Calculated properties

a film of HfIr3(110) on LaN(100), fit 2 was studied in r2SCAN+rVV10 with HSE06 band edges (remark: this method failed a lab check: a barrier's change between two metals on one substrate), where its electron barrier equals -0.352 eV and its hole barrier equals 0.994 eV.
Within r2SCAN+rVV10 with HSE06 band edges, a film of Yb(110) on cubic ZnS(110) (remark: this method failed a lab check: a barrier's change between two metals on one substrate) is found to have an electron barrier of 0.956 eV and a hole barrier of 2.45 eV.
a film of YAg(110) on AlAs(110) was studied in r2SCAN+rVV10 with HSE06 band edges (remark: this method failed a lab check: a barrier's change between two metals on one substrate), where its electron barrier equals 0.661 eV and its hole barrier equals 1.32 eV.
P63/mmc Ti2AlC(0001) on I222 Ag2BaSnSe4(010) was studied in r2SCAN+rVV10 with HSE06 band edges (remark: this method failed a lab check: a barrier's change between two metals on one substrate), where its electron barrier equals 0.746 eV and its hole barrier equals 0.126 eV.
Within r2SCAN+rVV10 with HSE06 band edges, a film of Hf3AlN(010) on CdTe(110) (remark: this method failed a lab check: a barrier's change between two metals on one substrate) is found to have an electron barrier of 0.196 eV and a hole barrier of 1.09 eV.
Within r2SCAN+rVV10 with HSE06 band edges, a film of Au(111) on Al6Ge5(10-11) (remark: this method failed a lab check: a barrier's change between two metals on one substrate) is found to have an electron barrier of 0.462 eV and a hole barrier of 0.345 eV.
Within r2SCAN+rVV10 with HSE06 band edges, a film of SrAg5(11-21) on MnS(100) (remark: this method failed a lab check: a barrier's change between two metals on one substrate) is found to have an electron barrier of 1.06 eV and a hole barrier of 1.76 eV.
Within r2SCAN+rVV10 with HSE06 band edges, MoS2 monolayer on a 1T-TaSe2 electrode (remark: this method failed a lab check: a barrier's change between two contacts, against spectra) is found to have an electron barrier of 0.825 eV and a hole barrier of 1.25 eV.
Within r2SCAN+rVV10 with HSE06 band edges, a film of NdTe(100) on KN3(001) (remark: this method failed a lab check: a barrier's change between two metals on one substrate; 4f levels left out) is found to have an electron barrier of 1.81 eV and a hole barrier of 3.71 eV.
a film of Au(111) on La2Si2O7(001) was studied in r2SCAN+rVV10 with HSE06 band edges (remark: this method failed a lab check: a barrier's change between two metals on one substrate), where its electron barrier equals 3.83 eV and its hole barrier equals 3.11 eV.
Within r2SCAN with HSE06 band edges, a LuSi/Si(111) Schottky junction is found to have an electron barrier of 0.405 eV and a hole barrier of 0.714 eV.
the GaN–Y0.8Sm0.2O1.5 interface was studied in r2SCAN with hybrid band edges (remark: a learned potential made the glass; this method failed a lab check: barrier for electrons; 4f levels left out), where its electron barrier equals 1.33 eV.
Within r2SCAN+rVV10 with HSE06 band edges, a film of Ta4AlC3(0001) on BaAl2O4(0001) (remark: this method failed a lab check: a barrier's change between two metals on one substrate) is found to have an electron barrier of 1.19 eV and a hole barrier of 4.44 eV.
a Ta/Si(100) Schottky junction was studied in r2SCAN with HSE06 band edges, where its electron barrier equals 0.366 eV and its hole barrier equals 0.753 eV. Measurements on Ta on Si find a Schottky barrier for electrons of 0.59 eV (n-type, approximate typical value, thin silicide layer forms at interface).
Within r2SCAN+rVV10 with HSE06 band edges, monolayer SnS2 on W(100) (remark: the sheet didn't stay whole; this method failed a lab check: a barrier's change between two contacts, against spectra) is found to have an electron barrier of 0.849 eV and a hole barrier of 1.61 eV.
Mo on BAs(001) was studied in r2SCAN with HSE06 band edges (remark: this method failed a lab check: a barrier's change between two contacts on one III–V crystal; this method failed a lab check: a barrier's change between two nitrides or other such compounds on Si or Ge), where its electron barrier equals 1.26 eV and its hole barrier equals 0.501 eV.
Fm-3m Ag(110) on Fm-3m GeTe(110), fit 4 was studied in r2SCAN+rVV10 with HSE06 band edges (remark: this method failed a lab check: a barrier's change between two metals on one substrate), where its electron barrier equals 0.311 eV and its hole barrier equals -0.0290 eV.
Within r2SCAN+rVV10 with HSE06 band edges, α-In2Se3 monolayer (octahedral In down) on a 1T-TaS2 electrode (remark: this method failed a lab check: a barrier's change between two contacts, against spectra) is found to have an electron barrier of 0.0142 eV and a hole barrier of 1.52 eV.
Within r2SCAN+rVV10 with HSE06 band edges, a film of Nb2AlC(0001) on In4Sn3O12(001) (remark: this method failed a lab check: a barrier's change between two metals on one substrate) is found to have an electron barrier of -0.682 eV and a hole barrier of 3.46 eV.
a film of ZrIr3(100) on PbZrO3(100) was studied in r2SCAN+rVV10 with HSE06 band edges (remark: this method failed a lab check: a barrier's change between two metals on one substrate), where its electron barrier equals 1.54 eV and its hole barrier equals 2.00 eV.
a film of hexagonal NbN(10-10) on InN(11-20) was studied in r2SCAN+rVV10 with HSE06 band edges (remark: this method failed a lab check: a barrier's change between two metals on one substrate), where its electron barrier equals -0.817 eV and its hole barrier equals 1.50 eV.
a film of CoGa3(100) on InP(110) was studied in r2SCAN+rVV10 with HSE06 band edges (remark: this method failed a lab check: a barrier's change between two metals on one substrate), where its electron barrier equals 0.478 eV and its hole barrier equals 0.904 eV.
a film of CrO2(100) on Y2O3(110) was studied in r2SCAN+rVV10 with HSE06 band edges (remark: this method failed a lab check: a barrier's change between two metals on one substrate), where its electron barrier equals 3.34 eV and its hole barrier equals 2.34 eV.
Within r2SCAN with HSE06 band edges, a HfC/CdZnTe2(001) Schottky junction (remark: this method failed a lab check: a barrier's change between two contacts on one III–V crystal; this method failed a lab check: a barrier's change between two nitrides or other such compounds on Si or Ge) is found to have an electron barrier of 0.693 eV and a hole barrier of 0.784 eV.